DFT results

zincite (ZnO), +1% [1-100] uniaxial strain, lateral dimensions fixed by r2SCAN → min. optical phonon freq. at Γ (imag. as negative) 93.27 cm^-1
SrNi2As2 in I4/mmm by MACE-MPA-0 (machine-learned potential) → min. optical phonon freq. at Γ (imag. as negative) -30.10 cm^-1